Calculated properties

| Crystal | Symmetry | System | Theory | Work function [eV] |
|---|---|---|---|---|
| NiFeBaAs<sub>2</sub> (101) | I-4m2, No. 119 | As-terminated, with Fe beneath | DFT (r2SCAN) | 4.30 |